Computed values

Within r²SCAN, trigonal ordered Ba0.5Sr0.5ZnOSe [P3m1] is found to have an E_hull of 24 meV/atom, a cohesive energy E_c of 4.17 eV per atom and a D_calc of 5.19 g/cm^3.